Within HSE06, the La–W complex (La_Zr–W_Hf) in HfZrO4 (Pc) (polar orthorhombic phase, Hf and Zr in alternate (001) planes, charge -1, spin 1, about C1 symmetry, nucleus: La with 8 O at 2.24 to 2.90 Å, part of the defect, 3.76 Å from the atom with the most spin) (remark: hardly checked against measurements for such a metal; the isotropic part lacks core polarization) is found to have a principal ¹³⁹La hyperfine value (smallest in size) of -0.50 MHz, a principal ¹³⁹La hyperfine value (middle in size) of 0.68 MHz and a principal ¹³⁹La hyperfine value (largest in size) of -1.69 MHz.